Computed values

formula & symmetry & case & functional & defect formation energy [eV] \\
\hline
Sc$_{4}$Ru$_{3}$Co & I4/mmm & neutral missing Sc atom, relative to the pure elements, supercell of 32 atoms & r²SCAN & 5.09 \\